Computed values

gaseous NCl3, name: nitrogen trichloride / binary-encounter-Bethe (BEB) theory on G0W0 levels//ωB97X-D3(BJ) (remark: not checked against measurements) / electron-impact total ionization cross section (TICS) at 12 eV: 0.162 Å² / electron-impact total ionization cross section (TICS) at 15 eV: 1.51 Å² / electron-impact total ionization cross section (TICS) at 20 eV: 4.20 Å² / electron-impact total ionization cross section (TICS) at 30 eV: 8.00 Å² / electron-impact total ionization cross section (TICS) at 50 eV: 11.2 Å² / electron-impact total ionization cross section (TICS) at 70 eV: 11.8 Å²